First-principles data

| formula | symmetry | system | method | result |
|---|---|---|---|---|
| ZrSnS4 | P2/m, monoclinic | at 2 GPa | PBE+D3(BJ) | distance from zirconium to the furthest atom in its first coordination sphere 2.589 angstrom; change in cell volume -4.890 % |
| GaAlN2O8 | C2 | -0.8% biaxial strain in the (001) plane | PBE | unit-cell edge length a 6.184 angstrom; cell length b 6.404 angstrom; c 6.660 angstrom; crystallographic density D_x 3.182 g/cc; average nearest-neighbor distance 1.457 angstrom; min. Ga–1NN distance 1.871 angstrom |
| Hf2NbVN4 | C2/m, monoclinic | -0.8% uniaxial strain along [010] | PBEsol | magnetic moment per atom 0.0 Bohr magnetons per atom |
| InGaAsSb | R3m | +3% biaxial strain in the (10-10) plane | PBE | Fermi-level density of states 0.108 states/eV per atom |